Relaxed structures from a DFT study of the gas-phase reaction Hf(MeCp)2(CH3)2 + Si(OH)(CH3)(OSiH3)2 → Hf(OSi(CH3)(OSiH3)2)(MeCp)2(CH3) + CH4; second reactant: a molecular model of a silanol beside a methyl, surface modeled: a low-k organosilicate

They can include metastable forms and fragments. Learned potentials proposed many of the starting structures.

The reactants' complex (15 C, 30 H, 1 Hf, 3 O and 3 Si atoms, singlet), relaxed in ωB97X-D3(BJ):
52
pbc="F F F"
Hf -1.46 -0.087 0.954
C -3.589 -0.344 1.685
H -4.083 -1.169 1.142
H -3.673 -0.583 2.76
H -4.188 0.566 1.51
C -2.048 0.197 -1.237
H -1.598 -0.396 -2.052
H -2.23 1.214 -1.618
H -3.053 -0.256 -1.099
C 1.96 -1.172 1.124
H 2.638 -2.04 1.154
H 2.168 -0.559 2.014
H 2.209 -0.579 0.233
C 0.53 -1.636 1.09
C -0.306 -1.902 2.214
H -0.037 -1.739 3.258
C -1.52 -2.466 1.748
H -2.363 -2.771 2.366
C -1.459 -2.519 0.337
H -2.251 -2.864 -0.328
C -0.195 -2.015 -0.066
H 0.17 -1.932 -1.089
C -2.321 1.576 4.014
H -3.397 1.6 3.79
H -2.098 2.412 4.697
H -2.104 0.639 4.55
C -1.5 1.698 2.762
C -0.16 1.271 2.594
H 0.438 0.76 3.349
C 0.279 1.651 1.295
H 1.26 1.479 0.859
C -0.792 2.323 0.66
H -0.771 2.739 -0.345
C -1.891 2.333 1.552
H -2.877 2.753 1.351
C 0.778 0.456 -4.616
H -0.208 -0.034 -4.572
H 0.623 1.521 -4.842
H 1.347 0.003 -5.442
Si 1.672 0.252 -3.017
O 0.899 0.944 -1.751
H -0.01 0.676 -1.54
O 3.135 0.979 -3.048
Si 3.923 1.921 -1.955
H 5.34 2.02 -2.383
H 3.865 1.313 -0.599
H 3.323 3.277 -1.905
O 1.898 -1.347 -2.739
Si 3.15 -2.314 -2.306
H 4.167 -1.549 -1.538
H 3.788 -2.888 -3.518
H 2.62 -3.411 -1.459
